Calculated properties

LuMg(100)/ZnGeAs2(100), fit 2 by r2SCAN+rVV10 with HSE06 band edges (remark: this method failed a lab check: a barrier's change between two metals on one substrate) -> electron barrier 0.487 eV, hole barrier 0.534 eV